compound	space group	method	result
YBiAlTe3	P-3m1	HSE06 with spin-orbit coupling	HSE06+SOC band gap 0.27 eV; HSE06 topological band gap 0.27 eV
NaAu	P63/mmc	HSE06 with spin-orbit coupling	HSE06+SOC band gap 0.00 eV; signed inversion gap at the HSE06 level (positive if normal, negative if inverted) -2.53 eV; HSE06 topological band gap 0.00 eV
germanium monosulfide (GeS)	C2/m	HSE06 with spin-orbit coupling	HSE06+SOC band gap 0.00 eV; signed inversion gap at the HSE06 level (positive if normal, negative if inverted) 0.26 eV
Bi₂Sb₄Te₉	P-3m1	HSE06 with spin-orbit coupling	HSE06+SOC band gap 0.15 eV; signed inversion gap at the HSE06 level (positive if normal, negative if inverted) -0.35 eV; HSE06 topological band gap 0.15 eV
PbSb₄Te₇	P-3m1	HSE06 with spin-orbit coupling	HSE06+SOC band gap 0.17 eV; signed inversion gap at the HSE06 level (positive if normal, negative if inverted) -0.18 eV; HSE06 topological band gap 0.17 eV
MgGa₂As₂Te₂S₂	R-3m	HSE06 with spin-orbit coupling	HSE06+SOC band gap 0.10 eV; signed inversion gap at the HSE06 level (positive if normal, negative if inverted) 0.11 eV
Sb4Te	P21/m	HSE06 with spin-orbit coupling	HSE06+SOC band gap 0.00 eV; HSE06 topological band gap 0.00 eV
BiInS2	R-3m	HSE06 with spin-orbit coupling	HSE06+SOC band gap 0.28 eV; HSE06 topological band gap 0.28 eV
dihafnium selenide (Hf₂Se)	P-3m1	HSE06 with spin-orbit coupling	HSE06+SOC band gap 0.00 eV; signed inversion gap at the HSE06 level (positive if normal, negative if inverted) -1.54 eV; HSE06 topological band gap 0.00 eV